Simulation summary

α-AlF3(11-20), reaction AlCl2* + F* → Al vacancy + AlFCl2(g) at a top Al atom (originally bonded to 5 F), in-plane supercell area: 1.39 nm2 by r²SCAN+rVV10 (remark: not checked against measurements; a state may be metastable) -> desorption energy of the etch product 3.66 eV
β-ZrF4(100) with one added ZrF4 unit, reaction Zr(py)2* + 4 F* → ZrF4(py)2(g) (py = pyridine) at the added Zr atom (originally bonded to 6 F), 1.54 nm² cell by HSE06-D3(BJ)//r²SCAN+rVV10 (remark: not checked against measurements; a state may be metastable; crowded by its periodic images) -> desorption energy of the etch product 2.71 eV